Calculated properties

According to rMS-RPBEl, the (11-20) surface of rhombohedral PdPtLa2 (R-3m) (film 8.4 angstroms in thickness) (remark: doubtful: it includes the strain energy of another functional's geometry) has a surface energy σ of 0.9 J/m^2.

At the GGA-PBEsol level, a neutral Bi_La center (site 2 of 2) in rhombohedral FeBiLa2O6 (R3) (30-atom supercell, referenced to the pure elements) shows an E_form of 5.3 eV.

According to HSE, the (101) surface of tetragonal PtTl2Cl4Br2 (I4/mmm) (film 17.1 angstroms in thickness) has a theoretical Eg^dir of 2.759 eV.

According to GGA-PBEsol, the (010) surface of orthorhombic NiMo2W3 (Amm2) (film 9.7 angstroms in thickness) has a work function of 4.3 eV.

According to HSE, rhombohedral CoFe4Ge2 (R-3m) has a mean density of states in a window of roughly ±0.4 eV centred on EF of 0.257 states/eV per atom, a spin polarisation near the Fermi level of -18.15 % and a largest local spin magnetic moment μ_spin of 3.067 Bohr magnetons.

According to HISS, the (110) surface of Ba4CaAg (P4/mmm) (5.8 Å film) has a mean density of states in a window of roughly ±0.2 eV centred on EF of 1.138 states/eV per atom.

At the GGA-PBEsol level, a Sb_Bi center in rhombohedral Bi6In8Mg (R-3) (sublattice concentration 1/12) shows a mean density of states in a window of roughly ±0.4 eV centred on EF of 0.407 states/eV per atom.

At the rVV10 level, Br substituting for Te (site 6 of 6) in HfMo3Se2Te6 (P3m1) (1 in 24) shows a ΔE_sub of -1.5 eV.

According to GGA-PBEsol, a Zr_W center (site 2 of 2) in monoclinic Pt3Mo7W2 (Pm) (sublattice concentration 1/4) has a ΔE_sub of -0.4 eV.

According to HSE, triclinic NaSO4 (P-1) has a theoretical Eg^dir of 6.815 eV.

According to HISS, the (010) surface of orthorhombic Mo4W3Ta (Immm) (film 11.2 angstroms in thickness) has a mean density of states in a window of roughly ±0.2 eV centred on EF of 0.475 states/eV per atom.

At the rev-vdW-DF2 level, a neutral Pt_i center in skutterudite Pt4LaGe12 (34-atom supercell, referenced to the pure elements) (remark: doubtful: it includes the strain energy of another functional's geometry) shows an E_form of 0.9 eV.

According to r2SCAN+SOC, the (100) surface of tetragonal ZnLaCa (I4mm) (film 5.4 angstroms in thickness) has a work function of 3.2 eV.

According to HISS, a Ca_La center in orthorhombic AuYLaSi3 (Fmmm) (sublattice concentration 1/4) has a mean density of states in a window of roughly ±0.4 eV centred on EF of 0.268 states/eV per atom.

According to GAM, cubic CoUSrBaO6 (F-43m) has a net spin moment of 0.3 μB/atom.

At the r²SCAN level, the (001) surface of Ti2Ge (P4/nmm) (14.2 Å film) shows a mean nearest-neighbor separation of 2.617 Å, a slab thickness d between the centres of the outermost atoms of 11.57 Å and a shortest interatomic distance d_min of 2.614 Å.

According to MACE-MPA-0 (machine-learned potential), a Li_Ag center (site 3 of 4) in triclinic Ag2Pt3 (P1) (sublattice concentration 1/12) has a ΔE_sub of -1.3 eV.

At the r²SCAN level, Pd3Cu (Pm-3m) shows a lattice constant a of 3.837 Å, a theoretical density of 11.25 g/cm³, a mean nearest-neighbor separation of 2.713 Å and a shortest interatomic distance d_min of 2.713 Å.

At the r2SCAN+SOC level, La2Cu4GeSbP2 (I212121) shows a mean density of states in a window of roughly ±0.4 eV centred on EF of 0.199 states/eV per atom.

According to HSE, a neutral V_Ba center in rhombohedral Pt3SrBa3 (R-3) (28-atom supercell, referenced to the pure elements) (remark: doubtful: it includes the strain energy of another functional's geometry) has an E_form of 2.2 eV.

At the HSE level, a vanadium-for-Sr substitution in tetragonal perovskite strontium hafnate (sublattice concentration 1/8) (remark: doubtful: the cell's symmetry or starting geometry may have kept it from a lower structure) shows a theoretical highest occupied to lowest unoccupied eigenvalue gap of 3.507 eV.

According to GGA-PBEsol, tetragonal CsCl2 (I4/mmm) has an E_form of -1.4 eV/atom.

At the PET-MAD-S 1.6 (machine-learned potential) level, hexagonal SnCa3 (P63/mmc) shows a VRH shear modulus G of 20.57 GPa, an isotropic Young's modulus in the Voigt–Reuss–Hill (VRH) scheme of 50.25 GPa, an elastic modulus C11 of 52.13 GPa, an elastic modulus C12 of 16.66 GPa, an elastic modulus C13 of 16.36 GPa and an elastic modulus C33 of 69.39 GPa.

According to r2SCAN+D3(BJ)-ATM+SOC, the (10-10) surface of hexagonal Rh5W (P-62m) (film 16.3 angstroms in thickness) (remark: doubtful: it includes the strain energy of another functional's geometry) has a surface energy σ of 3.1 J/m^2.